First-principles data

At the r2SCAN with HSE06 band edges level, the point defect Vac_La in La2O2Se (space group #164) shows a ZPL of the conduction-band-to-defect transition (initial charge state +1) of 2.20 eV, a structural relaxation energy after a defect of charge +1 captures an electron of 1.10 eV, an average phonon energy ⟨ħω⟩ for electron trapping at a defect of charge +1 of 22 meV, a lower bound on the HR factor for electron capture at charge +1 of 49.4, a classical barrier for electron capture by multiphonon emission at a center of charge +1 of 0.27 eV and a vertical emission energy for radiative electron capture by the +1 state of 1.10 eV.